Calculated properties

Compound, Symmetry, lab value, Method, Remark, net magnetic moment μ [Bohr magnetons per atom]
gadolinium barium copper oxide, Pmmm, -, r2SCAN+U, -, 0.00
YIrO5, C2/c, -, r²SCAN, -, 0.00
Na2AlRhO4, C2/m, -, r²SCAN, -, 0.00
Ca2AuGa5, Cmcm, -, r²SCAN, -, 0.00
CuZn7Sn8As16, I-4, -, HSEsol, -, 0.00
Mg6ZrS8, Fm-3m, -, r²SCAN, -, 0.00
ZnMn2F6, P4_2/mnm, -, r2SCAN+U, -, 0.00
CrB-type ScSi, Cmcm, -, r²SCAN, -, 0.00
BaPdAs, P-6m2, -, r²SCAN, -, 0.00
Heusler DyPd2Sn, -, -, r²SCAN, 4f moments left out, 0.00
Np2Ir3Ge, P63/mmc, -, r²SCAN, -, 0.00
Heusler LiNi2Ge, -, -, r²SCAN, -, 0.00
ThIrH3, P2_1/m, -, r²SCAN, -, 0.00
TaNb4Se2S2, C2/m, -, r2SCAN+rVV10, -, 0.00
Lu7InTa8O32, C2, -, r2SCANh, -, 0.00
La3Ni3Sb4, I-43d, -, r²SCAN, -, 0.00
BiOI, P4/nmm, -, HSE06, -, 0.00
La3Mg2Pd3In, Amm2, -, r²SCAN, -, 0.00
FeB-type manganese monoboride, -, saturation moment per atom 0.96 μB (extrapolated to 0 K), r²SCAN, -, 1.04
V2SiO5, I4_1/amd, -, HSE06, -, 0.00
La4Au2O, Cmce, -, r²SCAN, -, 0.00
CuMg2V2O8, P2_1/c, -, r2SCAN+U+rVV10, the magnetic order is undecided, 0.08
ordered V3Sn0.5Si0.5, Pm-3, -, r²SCAN, the magnetic order is undecided, 0.17
Li3BS3, Pnma, -, r²SCAN, -, 0.00
Sr2WO5, Pnma, -, r2SCAN+rVV10, -, 0.00
HfTaV4, P4/mmm, -, r²SCAN, -, 0.00
Cd7P10, Fdd2, -, r2SCAN+rVV10, -, 0.00
Hf4NiGe4, C2/m, -, r²SCAN, -, 0.00
Ag2CrF8, P-1, -, r²SCAN, -, 0.00
cubic tripotassium hexafluoroaluminate, -, -, r2SCAN+rVV10, -, 0.00
As2Se3, P21/c, -, HSE06+D3, -, 0.00
ScNi4Si, Cmmm, -, r²SCAN, -, 0.00